First-principles data

r²SCAN+SOC gives the (11-20) surface plane of C2GaSbSc4 [P-6m2, #187] (6.6 Å film) an electronic DOS in a window of about ±0.2 eV centered on the Fermi energy of 0.193 states/eV per atom.
HSE06 predicts that the (110) surface of K2SnBr4 [C2/m] (8.1 Å film) has a calculated minimum direct band gap of 3.919 eV.
AM05 predicts that the (110) surface plane of InMg2Y3 [P4/mmm, #123] (5.3 Å film) (remark: doubtful: it includes the strain energy of another functional's geometry) has a surface energy per unit area of 1.13 J/m^2.
r²SCAN predicts that the (100) surface plane of Ni4Sb2Y [P42/mnm, #136] (11.1 Å film) has an avg. NN distance rNN of 2.501 Å, a height difference between the highest and lowest nuclei in the film of 11.30 Å and a shortest interatomic distance of 2.293 Å.